DFT results

## gas-phase dissociative electron attachment e⁻ + Hf(OEt)3 → Hf(OEt)2⁻ + OEt
ωB97M-V//ωB97X-D3(BJ) results
remark: not checked against measurements; a structure keeps a stray imaginary mode
0 K thermochemical limit for the reaction: 4.62 eV

## individual Y atom on a free-standing 1H-MoS$_{2}$ membrane with a single-atom Mo vacancy
HSE06+rVV10 on r2SCAN+rVV10 geometries results
remark: not checked against measurements; leaving the opening costs more
permeation barrier across the sheet, referenced to the lowest-energy site: 3.74 eV

## amorphous Si$_{4}$O$_{5}$N$_{2}$ network, reaction Si-O + H2O → Si-OH + H-O of one molecule with one Si-O bond, at one 1.64 Å bond picked for a low transition state, with the attacked Si bonded to 3 O and 1 N, and the leaving O to 2 Si at an angle of 94° to the bond
PBE0-D3(BJ) on r2SCAN+rVV10 geometries results
remark: not checked against measurements; a learned potential made the glass
insertion energy of the intact molecule from the gas phase to a site beside the bond in the empty glass: -0.52 eV

## amorphous Si$_{3}$N$_{4}$ with surface densities of 4.3 NH$_{2}$ and 4.3 NH per nm², reaction [C5H7O2]* + HfCp(OMe)3 → OMe* + [C5H7O2]Hf(C5H5)(OMe)2 (HfCp(OMe)3 = (cyclopentadienyl)trimethoxohafnium) at a full inhibitor layer of acetylacetone (enol) (bound by Hacac + NH2* → C5H7O2* + NH3; 3.4 per nm²), 1.16 nm² cell, gas at 10 Pa
transition-state theory on ωB97M-V//r2SCAN+rVV10 results
remark: not checked against measurements; from a constrained structure, not a true saddle; its edge-sharing tetrahedra may be unusually reactive; one patch of a glass that a learned potential made; the slab has a lower form; with estimated vibrations
Arrhenius activation energy of the reaction from the adsorbed state at 250 °C: 4.23 eV
log10 of the forward rate constant from the adsorbed state (s⁻¹) at 250 °C: -31.8
decadic logarithm of the reaction probability per incident molecule at 250 °C: -42.2

## acid-promoted hydrolysis of the Si–C linkage in Si(OH)$_{3}$–CH$_{2}$CH$_{2}$SiH$_{3}$ (model compound for SiC or SiCO) with aqueous H$_{3}$O⁺, 3 further explicit waters, etchant at 1 mol/L, dissociative path
ωB97M-V/C-PCM//B3LYP-D4 results
remark: this method missed its lab check; the change with temperature is unreliable; probably too high, as the hydronium must stay beside the bond
log10 of the reaction rate per bond in 1/s from the Eyring equation at 80 °C with 1 M etchant: -17.0
log10 of the reaction rate per bond in 1/s from the Eyring equation at 160 °C with 1 M etchant: -13.1

## SiO$_{2}$(101) in the α-cristobalite phase functionalized with Si-H groups at 4.9 nm⁻², reaction Si-H* + MoOCl4 → Si-(MoOCl4·H)*, 1.63 nm² cell
ωB97M-V//r2SCAN+rVV10 results
remark: not checked against measurements
energy change of reaction from isolated reactants to adsorbed products: -0.73 eV

## H$_{2}$O adsorbed on H-terminated 4H-SiC(000$\bar{1}$), with one H on each top C atom, coverage 1.02 per nm², intact
RPA@PBEsol//r2SCAN+rVV10 results
remark: not checked against measurements
electronic adsorption energy ΔE$_{ads}$, exothermic negative: -0.08 eV

## a-InGaZnO$_{4}$ (cooling rate 3 K/ps), O atom (bonded to 1 In, 1 Ga and 2 Zn; 2.56 Å from the defect) at an O vacancy holding one H (charge -1; as H on metal; the missing O was bonded to 1 In, 1 Ga and 1 Zn; nearest metals In at 1.7 Å, Ga at 1.8 Å, Zn at 2.1 Å, Zn at 2.8 Å and Ga at 3.1 Å)
LAK on r2SCAN geometries results
remark: such values missed their lab check; a learned potential made the glass; metals trap two of the electrons, and in HSE06 such forms are almost never as stable as charge +1
¹⁷O quadrupole coupling C_Q (eQV_zz/h): -3.02 MHz

## hcp Ru (P63/mmc), Cr migration by the vacancy mechanism, path: the lowest for long-range travel, on Ru's site, paired with a vacancy of Ru
RPBE results
barrier height for migration: 1.85 eV

## an extra Al atom in amorphous HfO2, charge +3, mean over cells
r2SCAN+rVV10 on r2SCAN geometries results
remark: not checked against measurements; a learned potential made the glass; may be too low, as a lower state was found; a lower path may be missing
barrier for 10 Å migration out of its deepest site: 3.74 eV

## gaseous TeHCl⁺, doublet, cation of: chlorohydridotellurium
ωB97X-D3(BJ) results
vibrational wavenumber in the harmonic approximation (mode 1 out of 3, lowest first): 461 cm-1
vibrational wavenumber in the harmonic approximation (mode 2 out of 3, lowest first): 715 cm-1
vibrational wavenumber in the harmonic approximation (mode 3 out of 3, lowest first): 2175 cm-1

## clean (111) surface of copper, reaction RuO4 → RuO3* + O* at a full inhibitor layer of 1-hexyne (bound by BuCCH → C6H9* + ½ H2; 6.1 per nm²), 1.48 nm² cell, gas at 10 Pa
transition-state theory on optB88-vdW//r2SCAN+rVV10 results
remark: not checked against measurements; each molecule is taken to wait as the bound ion; from a constrained structure, not a true saddle; the adsorbed precursor is ionized, so this holds only at about one per cell; the inhibitors move aside, over an unknown barrier; the rate leaves out the wait in a deeper state, so may be far too fast; the top may be a constrained point on the way into the layer; with estimated vibrations
Arrhenius activation energy of the reaction from the adsorbed state at 250 °C: 1.42 eV
log10 of the forward rate constant from the adsorbed state (s⁻¹) at 250 °C: -1.6

## gas-phase reaction AlCl2(Me-amd) → AlCl2 + Me-amd, Me-amd: N,N'-dimethylacetamidinato
CCSD(T)//PBE0-D3(BJ) results
remark: not checked against measurements; the program warned about an electronic state
BDE at 298 K: 536.2 kJ mol⁻¹

## gas-phase reaction Zr(NMe2)4 + H2O → Zr(NMe2)3(OH) + HNMe2
ωB97M-V//PBE0-D3(BJ) results
remark: not checked against measurements; the reactants first form a complex; the barrier from the reactants' complex may be much higher
enthalpy of activation at 298 K (one step, relative to separated reactants): -29.7 kJ mol⁻¹
single-step activation free energy from separated reactants at 298 K and 1 bar: 18 kJ mol⁻¹
single-step activation free energy from separated reactants at 500 K and 1 bar: 49 kJ mol⁻¹
single-step activation free energy from separated reactants at 700 K and 1 bar: 80 kJ mol⁻¹

## strontium-doped ZrO$_{2}$, monoclinic P21/c polymorph, 3.12% cation-site substitution, 1.56% of O sites vacant as compensation, clamped to the polar phase's (001) plane at -3% biaxial strain, in its own lowest orientation, one quasi-random Zr31SrO63 cell
r²SCAN results
remark: not checked against measurements
computed band gap E$_{g}$ (counting any defect levels): 4.25 eV

## NbN (P$\bar{6}$m2), Ru impurity, rich limits set by the pure elements or spontaneous vacancies, ignoring other compounds
r²SCAN results
remark: not checked against measurements
equilibrium E$_{a}$ for interstitial diffusion from the ground-state site, Nb-rich: 8.39 eV
equilibrium E$_{a}$ for interstitial diffusion from the ground-state site, N-rich: 11.05 eV

## the gas-phase reaction MnCp(CO)2(SMe2) → MnCp(CO)2 + Me2S
a collision-limit estimate on PBE0-D3(BJ) results
remark: not checked against measurements; a ground state's spin is unsure
log10 of the upper limit to the high-pressure-limit rate constant (s⁻¹) at 200 °C: 6.5
log10 of the upper limit to the high-pressure-limit rate constant (s⁻¹) at 300 °C: 8.9
log10 of the upper limit to the high-pressure-limit rate constant (s⁻¹) at 400 °C: 10.6

## a-Si$_{2}$N$_{2}$O with coverages of 1.7 nm⁻² for NH$_{2}$, 3.4 nm⁻² for OH and 3.4 nm⁻² for NH, etch step (*NH)2(*O)Si(OH) + HF(g) → (*NH)2SiF(OH) + *OH (HF breaking the Si-O back bond, with a neighbouring group of the surface as the proton's relay), at the Si that starts bonded to O at 1.62, O at 1.66, N at 1.70 and N at 1.73 Å, whose 1.66 Å bond breaks, 1.18 nm² cell
rev-vdW-DF2//r2SCAN+rVV10 results
remark: not checked against measurements; one patch of a glass that a learned potential made; one site of one small amorphous model; the surface is metastable, as it has a lower form
adsorption energy of the pre-reaction complex (negative if exothermic): -0.48 eV
E(product) − E(separated reactants) at the best site found: -0.73 eV

## amorphous form of Ga$_{2}$O$_{3}$, Ga atom (neighbours O at 1.83, 1.83, 1.88 and 1.90 Å; nearest metal Ga at 2.99 Å; 2.45 Å from the defect) at interstitial H (charge 0; as unbonded H; nearest metals Ga at 2.4 Å, Ga at 2.4 Å, Ga at 2.5 Å, Ga at 2.7 Å and Ga at 3.0 Å)
r²SCAN results
remark: a learned potential made the glass; this form is never the stable one in HSE06
s-projected atomic spin population (PAW sphere): -0.003 electrons
spin-up minus spin-down p occupancy of the atom's PAW sphere: -0.005 electrons
d-orbital spin population in the atom's PAW sphere: 0.001 electrons

## bare Ru(0001) versus methylated amorphous SiO2 (a model of SiOCH), with 2.8 Si-CH3 and 1.4 OH per nm², initial uptake of bis(ethylcyclopentadienyl)ruthenium after the inhibitor butylamine (100 Pa; a layer with a one-molecule gap in each cell wherever it stays), precursor at 10 Pa
transition-state theory on optB88-vdW//r2SCAN+rVV10 (no better than guessing on published processes) results
remark: r2SCAN+rVV10 missed its lab check on sticking probabilities; first steps on ideal surfaces, not a film's selectivity; one patch of a glass that a learned potential made; the slab may have a lower form; this approach missed its lab check on selectivity; uptake on Ru(0001) may be too high; uptake on SiOCH may be too high
lg of the substrate-to-substrate uptake rate ratio, Ru(0001) divided by SiOCH, T = 250 °C: 14.7
lg of the substrate-to-substrate uptake rate ratio, Ru(0001) divided by SiOCH, T = 350 °C: 12.4

## short-circuited MoN(0001)/Ga$_{0.67}$Sc$_{0.33}$N(0001)/MoN(0001) capacitor with a wurtzite film and Mo-terminated electrodes, 8 cation planes thick, ordered alloy with zigzag chains of the rarer cation, NiAs-type MoN strained to fit the film, single domain, at the interface that the polarization points away from
r2SCAN+rVV10 results
remark: not checked against measurements; an interface reacted
surface density of contacts between the film's Sc and the electrode's Mo: 10.6 per nm²
shortest Sc(film)–Mo(electrode) distance: 2.99 Å
avg. contact length, film Sc to electrode Mo: 3.03 Å

## Σ3 (111)[1-10] symmetric tilt grain boundary in diamond-cubic C
r²SCAN results
remark: not checked against measurements
work of separation into two free surfaces: 9.34 J/m2

## H interstitial in amorphous In-Zn-O (In:Zn = 1:1), 162-atom sample no. 2
HSE06 (relaxed in HSE06) results
remark: a learned potential made the glass; not checked against measurements; the RPA puts such levels lower in energy; the trap may ionise in a larger cell
E$_{C}$ − ε(+1/-1) with each charge state at its lowest-energy site: -0.65 eV

## OH/H-terminated Si$_{0.5}$Ge$_{0.5}$(100) (OH on Si and H on Ge of each dimer, alternating sides along the row), surface Si atom (bonded to Si and Ge, and to 2 O of the adsorbate; 2.5 Å below the adsorbate-free surface's top heavy atom) beside reacted O3 (split into 3 × O (on Si)), coverage 0.82 per nm²
PBEsol ΔSCF on r2SCAN+rVV10 geometries results
remark: one random arrangement of the alloy; other products may be lower
Si 2p3/2 core ionization energy (relative to the vacuum level of the surface with no adsorbate, calibrated using one experimental peak): 104.93 eV
XPS chemical shift of Si 2p3/2 from the substrate component: 1.17 eV

## S–Sn pair (neutral atoms, isolated), lowest electronic state found, head-on collision, by centre-of-mass energy
scalar-relativistic ωB97M-V results
remark: not checked against measurements
turning-point distance for a collision energy of 1 eV: 1.706 Å
turning-point distance for a collision energy of 3 eV: 1.655 Å
turning-point distance for a collision energy of 10 eV: 1.530 Å
turning-point distance for a collision energy of 30 eV: 1.334 Å
turning-point distance for a collision energy of 100 eV: 1.053 Å
turning-point distance for a collision energy of 300 eV: 0.808 Å

## breaking of the Ga-As bond in a cluster model of GaAs, GaCl$_{2}$(H$_{2}$O)-AsH$_{2}$, on reaction with H$_{3}$PO$_{4}$ in the aqueous phase, 3 further explicit waters, etchant at 1 mol/L, a path on which the metal first binds the new group
ωB97M-V/SMD//B3LYP-D4 results
remark: this method missed its lab check; the metal has fewer neighbors than in many solids, so may react far more easily than its film; the metal may hold too few waters; ωB97M-V's barriers on metals are below measured ones
activation free energy at 25 °C (largest rise from the reactants or any earlier minimum): 58.3 kJ mol⁻¹
log10 of the reaction rate per bond in 1/s from the Eyring equation at 25 °C with 1 M etchant: 2.6

## the second transition state in the aqueous cleavage of the Si-O bond of Si(OSiH3)2F-OSiH3 (a cluster model of SiO2) by water (helped by H2PO4⁻), 3 further explicit waters, etchant at 1 mol/L, associative path; at this point: H transfer
B3LYP-D4/C-PCM results
length of the Si–O bond to the leaving group: 1.686 Å
magnitude of the unstable-mode frequency: 232 cm-1

## amorphous InGaZnO_x (In/Ga/Zn molar ratio 3/1/2), O atom (neighbours Zn at 1.98 Å (which has 4 O), In at 2.16 Å (5 O), In at 2.17 Å (6 O), In at 2.59 Å (5 O)), defect-free, quenched sample 2, 1 eV broadening, energy scale calibrated to ZnO's measured peak
LAK with a full core hole on r2SCAN geometries results
remark: such values missed their lab check; a learned potential made the glass
photon energy at which the O K-edge absorption cross section first reaches 0.25 Mb: 531.09 eV
normalized first moment of the O K-edge XAS spectrum over 528–548 eV: 538.42 eV
energy of the 1st of 2 peaks in the oxygen K-edge X-ray absorption spectrum: 536.9 eV
energy of the 2nd of 2 maxima in the oxygen K-edge X-ray absorption spectrum: 545.8 eV

## Al (Fm$\bar{3}$m), interstitial B at the dislocation whose line lies at 60° to its 1/2⟨110⟩ Burgers vector, Burgers vector 1/2⟨110⟩, line along ⟨110⟩, glide plane (111), one defect per 8.5 Å of line
GGA-PBEsol results
bulk value of the shortest B bond length: 2.13 Å
q_Löwdin(B), bulk: -1.00 e

## W in place of Hf at the 180° domain wall on (010) in polar orthorhombic (Pca21) Hf0.5Zr0.5O2, with the tetragonal pattern kept and the polar layers in register, cations ordered in planes that alternate along c, charge +2, defect at (0, 0, 0) of the non-polar parent's cell, one defect per 53 Å² of wall, wall moving with oxygen staying in its cation tetrahedron
r2SCAN on r2SCAN+rVV10 geometries results
remark: not checked against measurements
clean-wall barrier for an equal wall area: 0.158 eV

## gas-phase reaction [Zn(OH)2]2 → 2 Zn(OH)2
ωB97M-V//PBE0-D3(BJ) results
remark: not checked against measurements
ΔH_298K of dissociation: 150.2 kJ mol⁻¹
Δ$_{r}$G (298 K, 1 bar): 102 kJ mol⁻¹
Δ$_{r}$G (500 K, 1 bar): 68 kJ mol⁻¹
Δ$_{r}$G (700 K, 1 bar): 34 kJ mol⁻¹

## (Y, Nb) co-doped BaTiO$_{3}$ perovskite (1 Y and 1 Nb on Ti sites per 8 f.u.), lowest arrangement found, stress-free, space group Cm, pseudocubic axes a ≤ b ≤ c
r2SCAN+rVV10 results
remark: not checked against measurements; the cell is polar, so this may be a frozen ferroelectric's response; includes local shifts around the defects
polarization estimated from nominal ionic charges: 25.1 μC cm⁻²